{"formula": "TaMo3", "sg": "Fm-3m", "xc": "r²SCAN", "bulk modulus [GPa]": 257}
{"formula": "ThRu2P2", "sg": "Pnma", "xc": "r²SCAN", "bulk modulus [GPa]": 198}
{"formula": "PbLuMn2Te8", "sg": "Amm2", "xc": "r²SCAN+rVV10", "bulk modulus [GPa]": 30}
{"formula": "TaVO5", "sg": "P2_1/c", "xc": "r²SCAN+U+rVV10", "bulk modulus [GPa]": 38}